Calculated properties

Task: estimate the rSCAN result for the (010) surface of GaAl2AsSb2 in Cm (4.2 Å film).
Answer: electron affinity 3.72 eV

Q: What does HSE06 give for a v(Sc)^{0} center in ScPt2Zn3 in P6/mmm, hexagonal (36-atom simulation cell)?
A: The density of states N(E) averaged over approximately EF ± 0.4 eV is 0.380 states/eV per atom.

Q: What does GGA-PBEsol give for Hf2Nb2Zn in I4/mmm, tetragonal?
A: The elastic tensor component C33 is 176.4 GPa, the elastic tensor component C44 is 60.33 GPa, the ν_VRH is 0.328, the longitudinal wave speed cL in a polycrystal is 4.326 km s⁻¹, the isotropic aggregate VS is 2.187 km s⁻¹ and the Debye temperature ΘD from the average sound velocity is 277.5 K.

Task: estimate the GAM result for the (101) surface of InSb in P42/mnm (12.0 Å film) (remark: doubtful: it includes the strain energy of another functional's geometry).
Answer: surface energy 0.29 J m⁻²

Q: What does r2SCAN+SOC give for Y8ZnAl2 in P-1, triclinic?
A: The density of states N(E) averaged over approximately EF ± 0.4 eV is 0.961 states/eV per atom.

Q: What does HSE06 give for Ge3GaSi32 in Fmm2, orthorhombic?
A: The calculated widest DOS gap near the Fermi level EF is 0.641 eV and the calculated occupied-unoccupied gap is 0.000 eV.

Task: estimate the r2SCAN+SOC result for CaScPt2Ga2 in P-3m1, trigonal (remark: doubtful: it includes the strain energy of another functional's geometry).
Answer: formation energy per atom -1.04 eV atom⁻¹

Q: What does BEEF-vdW give for Sc5AsSe4 in Immm, orthorhombic?
A: The density of states N(E) averaged over approximately EF ± 0.4 eV is 0.600 states/eV per atom.

Q: What does HSE06 give for a neutral Se-on-Cu antisite in NaCuMnSe2 in Cm (30-atom cell)?
A: The calculated widest DOS gap near the Fermi level EF is 0.684 eV, the calculated occupied-unoccupied gap is 0.273 eV, the net spin magnetisation per cell is 1 μ_B and the largest local magnetic moment (spin contribution) is 4.348 μ_B.

Q: What does PET-OMat-S (machine-learned potential) give for a v(S)^{0} center in Sc4As3S in Cmmm, orthorhombic (32-atom supercell, referenced to the pure elements)?
A: The formation energy is 4.24 eV.

Task: estimate the HSE06 result for Ti4Ru6Bi2SbAs in Cm.
Answer: calculated energy band gap 0.96 eV

Task: estimate the PBEsol+U result for a P(O) center (site 3 of 4) in ordered Mg0.25Zn0.75O in Pmc21, orthorhombic (substitution level 1/16) (remark: doubtful).
Answer: net spin magnetisation per cell 0.371 μ_B and largest local magnetic moment (spin contribution) 0.097 μ_B

Task: estimate the r2SCAN+D3(BJ)+SOC result for Ta2Nb5 in I4/mmm, tetragonal.
Answer: atomic volume 17.7 Å³/atom

Q: What does r²SCAN give for a Cd(Ag) center in La2RuAgC in P4/mmm, tetragonal (substitution level 1/6)?
A: The substitution energy is -0.16 eV.

Task: estimate the HSE06 result for Cu substituting for Ir (next to 12 Ir) in Ir3Rh in P4/mmm (1 in 24).
Answer: substitution energy 0.58 eV

Task: estimate the PET-OMat-S (machine-learned potential) result for a vanadium atom occupying a Co lattice site in L21 TaCo2Al (substitution level 1/16).
Answer: substitution energy 1.08 eV